First-principles data

formula & case & theory & remark & result \\
\hline
gas-phase reaction Hf(N(CH3)2)3Cp + Si(NH2)4 → Hf(NHSi(NH2)3)(N(CH3)2)3 + CpH & second reactant: a molecular model of an amino group; surface modeled: silicon nitride & PBE0-D3(BJ)//ωB97X-D3(BJ) & not checked against measurements; another of the model's groups binds in the highest saddle, which may lie too low & singlet TS enthalpy relative to isolated reactants (T = 298 K) 56.5 kJ mol⁻¹ \\
gas-phase reaction Si(CH3)3(OH) → Si(CH3)2(O) + CH4 & - & ωB97M-V//PBE0-D3(BJ) & this method missed its lab check on main-group barriers & activation enthalpy of an individual reaction step at 298 K 261.5 kJ mol⁻¹ \\
gas-phase reaction Si(CH3)3(OCH3) + Si(OH)2(OSiH3)2 → Si(CH3)3(OSi(OH)(OSiH3)2) + CH3OH & second reactant: a molecular model of a geminal silanol; surface modeled: silica & PW6B95-D3(BJ)//ωB97X-D3(BJ) & not checked against measurements & singlet TS enthalpy relative to isolated reactants (T = 298 K) 88.9 kJ mol⁻¹ \\
gas-phase reaction Te(OEt)2 → TeH(OEt) + MeCHO & - & PBE0-D3(BJ) & not checked against measurements & single-step barrier height in enthalpy at 298 K 171.7 kJ mol⁻¹; Δ‡S (one step, 298 K, 1 bar) 2 J/(mol K) \\
gas-phase reaction cyclo[CH2CH2CH2CH2CH2] → cyclo[CH2CH2CH2CHCH] + H2 & - & r2SCAN+rVV10//PBE0-D3(BJ) & the same calculation in ωB97M-V missed its lab check on main-group barriers & activation enthalpy of an individual reaction step at 298 K 464.2 kJ mol⁻¹ \\
the gas-phase reaction Ru(tmm)(CO)2 + Si(OH)(CH3)(OSiH3)2 → RuH(OSi(CH3)(OSiH3)2)(tmm)(CO)2 & second reactant: a molecular model of a silanol beside a methyl; surface modeled: a low-k organosilicate; tmm: trimethylenemethane & PW6B95-D3(BJ)//ωB97X-D3(BJ) & not checked against measurements; the saddle lies below the product & singlet TS enthalpy relative to isolated reactants (T = 298 K) 72.4 kJ mol⁻¹ \\
gas-phase reaction H2O + SiCl(OSiH3)3 → HCl + Si(OH)(OSiH3)3 & second reactant: a molecular model of a chloride; surface modeled: silica & CCSD(T)//ωB97X-D3(BJ) & not checked against measurements & singlet TS enthalpy relative to isolated reactants (T = 298 K) 73.9 kJ mol⁻¹ \\
the gas-phase ligand exchange MoF6 + Al(C2H5)3 → Mo(C2H5)F5 + Al(C2H5)2F & - & ωB97M-V//ωB97X-D3(BJ) & not checked against measurements & singlet TS enthalpy relative to isolated reactants (T = 298 K) 5.6 kJ mol⁻¹ \\
homogeneous gas-phase protolytic reaction between ScBr$_3$ and HCOOH producing Sc(HCOO)Br$_2$ and HBr & - & r2SCAN-D4//ωB97X-D3(BJ) & the same calculation in ωB97M-V missed its lab check on activation energies; the saddle lies below the separated products & singlet TS enthalpy relative to isolated reactants (T = 298 K) -72.2 kJ mol⁻¹ \\
gas-phase reaction Ti(OMe)4 + H2S → Ti(OMe)3(SH) + MeOH & - & r2SCAN-D4//PBE0-D3(BJ) & not checked against measurements; the saddle lies below the separated products; the barrier from the reactants' complex may be much higher & ΔH‡ (298 K), one step, relative to separated reactants 13.2 kJ mol⁻¹ \\
the gas-phase oxidative addition Ir(hfac)(CO) + NH3 → IrH(hfac)(NH2)(CO) & hfac: hexafluoroacetylacetonate & PBE0-D3(BJ)//ωB97X-D3(BJ) & the same calculation in ωB97M-V missed its lab check on activation energies & singlet TS enthalpy relative to isolated reactants (T = 298 K) -80.9 kJ mol⁻¹ \\
gas-phase reaction GaH2Et → GaH3 + C2H4 & - & ωB97M(2)//PBE0-D3(BJ) & the same calculation in ωB97M-V missed its lab check & single-step barrier height in enthalpy at 298 K 137.7 kJ mol⁻¹ \\
the gas-phase reaction MoBr4 + NH3 → MoBr3(NH2) + HBr & - & ωB97M-V//PBE0-D3(BJ) & not checked against measurements; the barrier from the reactants' complex may be much higher & ΔH‡ (298 K), one step, relative to separated reactants 62.0 kJ mol⁻¹; ΔG^‡ at 298 K, 1 bar for one step, referenced to isolated reactants 101 kJ mol⁻¹; ΔG^‡ at 500 K, 1 bar for one step, referenced to isolated reactants 128 kJ mol⁻¹; ΔG^‡ at 700 K, 1 bar for one step, referenced to isolated reactants 153 kJ mol⁻¹ \\
gas-phase reaction SiH3(NiPr2) + HF → SiH3F + HNiPr2 & - & r2SCAN-D4//PBE0-D3(BJ) & not checked against measurements; the barrier from the reactants' complex may be much higher & ΔH‡ (298 K), one step, relative to separated reactants -4.1 kJ mol⁻¹ \\
homogeneous gas-phase protolytic reaction between MoO$_2$F$_2$ and CH$_3$OH producing MoO$_2$(CH$_3$O)F and HF & - & CCSD(T)//ωB97X-D3(BJ) & the same calculation in ωB97M-V missed its lab check on activation energies; its basis overbinds saddles with such heavy atoms, so the barrier is probably too low & singlet TS enthalpy relative to isolated reactants (T = 298 K) -1.7 kJ mol⁻¹ \\
gas-phase reaction TeBr2 + H2O → TeBr(OH) + HBr & - & r2SCAN-D4//PBE0-D3(BJ) & not checked against measurements; the saddle lies below the separated products; the barrier from the reactants' complex may be much higher & ΔH‡ (298 K), one step, relative to separated reactants 52.3 kJ mol⁻¹ \\